Simulation summary

r2SCAN predicts that Zr3Ti2Zn3 (#193) has an average volume per atom of 18 Å3/atom. PBE predicts that YbPtIn (Pnma) has a crystal density of 11.94 g cm⁻³, an energy above the convex hull of competing phases of -50 meV per atom, an atomization energy per atom of 4.06 eV/atom and a D(EF) of 0.89 per eV per atom. r2SCAN predicts that Cu4Mn3ThO12 (Im-3) (remark: the magnetic order is undecided) has a maximum magnetic moment on an individual atom of 3.24 μ_B, a magnetization of 0.00 T, a Fermi-level spin polarization magnitude of 0.0 % and an energy of the lowest non-ferromagnetic order relative to the ferromagnetic state of -1.8 meV per magnetic atom. r2SCAN gives β-YF3-type lutetium(III) fluoride (non-spin-polarized) an E_form of -4.4 eV/atom. Experiment gives LuF3 (Pnma) a formation enthalpy of -1680 kJ/mol. r²SCAN+U gives MnAlSiO5 (#58) a crystal density of 3.43 g cm⁻³ and an energy above the convex hull of competing phases of -10 meV per atom. r2SCAN gives Rb2CoMnS4 (#5) an E_form of -1.0 eV/atom. r2SCAN gives Th2HgP2 (#129) an E_form of -1.3 eV/atom. r2SCAN gives NaSiBO4 (#7) (non-spin-polarized) an E_form of -2.7 eV/atom. r²SCAN+rVV10 predicts that Y2GeI2 (#164) has a net magnetic moment μ of 0.0 μ_B/atom. r²SCAN+U gives FeClF2 (#136) an E_form of -2.1 eV/atom. r2SCAN predicts that GdB9 (#221) has an E_form of 1.4 eV/atom. r²SCAN+rVV10 gives Na3LiRu2O6 (C2/m) a maximum magnetic moment on an individual atom of 1.18 μ_B. HSE06 gives Sr2CdP2 (Cmc21) a computed direct gap Eg^dir of 1.62 eV, a crystal density of 4.29 g cm⁻³ and an energy above the convex hull of competing phases of -69 meV per atom. r²SCAN+U+rVV10 predicts that thortveitite-type manganous pyrophosphate has a computed direct gap Eg^dir of 4.22 eV. r2SCAN gives Zn2GaB3S8 (#81) a net magnetic moment μ of 0.0 μ_B/atom. DD-r²SCANH with spin-orbit coupling gives LiLuO2 (#141) a DD-r²SCANH Eg(min. direct) − Eg(fundamental) of 0.00 eV. PBE predicts that Ag2TeS (#29) has an average volume per atom of 24 Å3/atom. r2SCAN gives MgTi2N (#194) an E_form of -1.0 eV/atom. PBE gives 15R-ZnS (R3m) a net magnetic moment μ of 0.0 μ_B/atom. PBE gives AuIn2 (#164) a crystal density of 8.55 g cm⁻³, an energy above the convex hull of competing phases of 83 meV per atom, an atomization energy per atom of 2.72 eV/atom and a D(EF) of 0.40 per eV per atom. In experiments on AuIn2 (Fm-3m), the density is 10.3 g/cm³. HSE06 predicts that Rb2CaO2 (#72) has a computed direct gap Eg^dir of 3.83 eV. r²SCAN+D4 predicts that Zr3Ir3BiSb2 (#156) has a crystal density of 11.26 g cm⁻³ and an energy above the convex hull of competing phases of 1 meV per atom. r2SCAN predicts that NaBi(BO3)2 (#148) has an average volume per atom of 11 Å3/atom. r²SCAN+U predicts that MnPdF6 (#87) has a net magnetic moment μ of 0.6 μ_B/atom. PBE gives alpha-lithium metagallate a G of 72.6 GPa and a Young's modulus of elasticity of 182 GPa. PBE predicts that LaY4Co2 (#15) has an average volume per atom of 26 Å3/atom. r²SCAN+rVV10 predicts that BaGdAuSe3 (Cmcm) (remark: the magnetic order is undecided) has a net magnetic moment μ of 0.0 μ_B/atom. r2SCAN gives Au2As2O7 (#44) an average volume per atom of 17 Å3/atom. r²SCAN+rVV10 predicts that NaYCu2O4 (Cmmm) has a G of 68 GPa and a Young's modulus of elasticity of 172 GPa. the RPA on formation and cohesion (on PBEsol's orbitals) gives LaZnSn (#187) (remark: from white Sn) a RPA-calculated E_form of -0.72 eV/atom. r2SCAN gives calcite-type zinc(II) carbonate a computed direct gap Eg^dir of 5.34 eV. r²SCAN+U predicts that double perovskite Ca2NiWO6 has an E_form of -2.6 eV/atom.